When the (100) surface of Ca2InGaN2 (space group P4mm) (ending in half a plane of CaInN over CaGaN) is calculated with r2SCAN meta-GGA, the tensile surface stress averaged over directions is 0.4 N/m.

We ran HSE06 hybrid DFT on La on Ba's site in BaGa4O7 (space group Pmn21) and found that its transition level above valence band (+1/0) is 4.55 eV and its transition level below conduction band (+1/0) is 0.03 eV.

We ran r²SCAN+rVV10 with HSE06 band edges on a N_O center in C₄H₄CaO₆ (calcium tartrate) (space group No. 15) (Wyckoff site 8f, x = 0.05, y = 0.34, z = 0.99, chemical potentials fixed by the decomposition phases) and found that its formation energy with Fermi level at valence band top (charge +1) is 0.60 eV, its formation energy with Fermi level at valence band top (charge 0) is 3.24 eV and its formation energy with Fermi level at valence band top (charge -1) is 5.58 eV.

We ran r²SCAN with HSE06 band edges on a Zr_Ho center in LiHo₃Ge₂O₈F₂ (space group No. 15) (Wyckoff position 8f (0.12, 0.29, 0.15), at the chemical potential limit most favorable to the defect) and found that its formation energy with Fermi level at valence band top (charge +1) is -2.90 eV.

When F on S's site in BaAuSF (space group Cmme) is calculated with HSE06 hybrid DFT (remark: further charges may be stable), the transition level above valence band (+1/-1) is 0.56 eV, the transition level below conduction band (+1/-1) is 1.80 eV, the transition level above valence band (-1/-3) is 2.17 eV and the transition level below conduction band (-1/-3) is 0.19 eV.

When a N_O center in SrZnO₂ (strontium zinc oxide) (space group No. 62) (4c (0.26, 0.25, 0.46)) is calculated with HSE06 hybrid DFT, the emission width at 300 K (hole capture at charge -1) is 0.57 eV.

We ran r²SCAN+rVV10 with HSE06 band edges on Sn on In's site in Ag2InAlSe4 (space group I-4) and found that its transition level above valence band (+1/0) is 1.29 eV, its transition level below conduction band (+1/0) is 0.31 eV, its transition level above valence band (0/-1) is 1.49 eV and its transition level below conduction band (0/-1) is 0.11 eV.

When a v_Lu center in M'-type lutetium tantalate (in the growth regime where the defect forms most readily) is calculated with r²SCAN with HSE06 band edges (remark: further charges may be stable), the formation energy with Fermi level in mid gap is 1.93 eV.